Crystal; Case; Theory; Remark; Electronic energy of the product complex relative to the separated reactants [kJ/mol]
aqueous oxidation of the Si-Si bond of Si(OH)3-SiH2BH3⁻ (a cluster model of boron-doped silicon) by peracetic acid; extra explicit H2O: 3, etchant: 1 mol/L, reaction type: multistep oxidation; ωB97M-V/SMD//B3LYP-D4; this method missed its lab check; -612.2
aqueous Ti(OH)3-OTi(OH)3 + HF2⁻ reaction (Ti–O cleavage, TiO2 cluster model); 4 additional explicit H₂O, etchant at 1 mol L⁻¹, path starting with binding of the new group at the metal center; ωB97M-V/SMD//B3LYP-D4; "this method missed its lab check; includes the metal's uptake of water; the metal may hold too few waters; forms with a further bridge, which can be much lower, were left out"; -117.3